Computed values

- Ni2SeY2(11-20) slab (R-3m), film thickness 7.8 Å: r2SCAN meta-GGA work function 3.48 eV
- CFe2SiU(1 0 0) slab (Cmcm), film thickness 7.3 Å: DFT (PBEsol) work function 4.40 eV
- TaW3(0 1 0) slab (Immm), film thickness 9.0 Å: HSE06 hybrid DFT work function 4.79 eV
- Ge2Ru2Y(1 0 0) slab (I4/mmm), film thickness 6.3 Å: BEEF-vdW work function 4.49 eV
- PtTe5, (100)-oriented film, slab thickness of about 10 Å: r2SCAN meta-GGA work function 4.80 eV
- Nb4NiP(1 0 1) slab (P4/mcc), film thickness 3.8 Å: r2SCAN meta-GGA work function 4.00 eV
- Cr5Mn(1 0 0) slab (C2/m), film thickness 12.6 Å: DFT (PBEsol) (remark: doubtful) work function 3.88 eV
- Ca3NiPd(0 1 0) slab (P21/m), film thickness 6.2 Å: DFT (PBEsol) work function 2.78 eV
- PdPtZr6(1 0 0) slab (I4/mmm), film thickness 9.3 Å: HSE06 hybrid DFT work function 3.78 eV
- Al6CoCu2Ru(11-20) slab (P3m1), film thickness 4.1 Å: HSE06 hybrid DFT work function 4.43 eV
- HgSe2Sn (R3m), two-dimensional structure, 2 monolayers: MS2 (remark: doubtful) work function 4.28 eV
- TiCoNi2Al2 (Cmmm), (010) surface, 12.4 Å film: DFT (PBEsol) work function 4.88 eV
- WTi3Mo2C6 (C2/m), (110) surface, 8.6 Å film: HSE06 hybrid DFT work function 3.90 eV
- Co3Ni2Ru2(0 1 0) slab (Cm), film thickness 7.1 Å: r2SCAN meta-GGA (remark: doubtful) work function 4.60 eV
- BaAu2GaSi (P4/nmm), (100) surface, 9.1 Å film: DFT (PBEsol) work function 3.65 eV
- Hf3AuCu2Zn3 (P-62m), (10-10) surface, 12.0 Å film: r2SCAN meta-GGA work function 3.94 eV
- AlPt6Y2(0 0 1) slab (C2/m), film thickness 12.0 Å: EV93 work function 4.02 eV
- Hf2RhRu(1 1 0) slab (Fm-3m), film thickness 4.6 Å: BEEF-vdW work function 4.19 eV
- Ca3RhIn3Ge2, (10-10) film, about 13 Å thick (on the ordered crystal's own axes): HSE06 hybrid DFT work function 3.20 eV
- InPt2Sc(1 1 0) slab (P4/mmm), film thickness 21.9 Å: r²SCAN+SOC work function 4.28 eV
- C2TaV, (100)-oriented film, ~13 Å thick, outermost V replaced by Cr: r2SCAN meta-GGA (remark: doubtful) work function 4.12 eV
- Cs2AgF4 (I4/mmm), (001) surface, 14.4 Å film: optPBE-vdW work function 4.36 eV
- CaPt2 (P63/mmc), (10-10) surface, 4.6 Å film: DFT (PBEsol) work function 3.40 eV
- AlCaPt(0 1 0) slab (Pbcm), film thickness 11.3 Å: BEEF-vdW work function 3.62 eV